Calculated properties

chromium metaphosphate (C2/c, monoclinic) | r2SCAN+U | largest local spin moment inside an integration sphere 2.42 μ_B | energy of the lowest competing magnetic order relative to the lowest altermagnetic order -1.3 meV per magnetic atom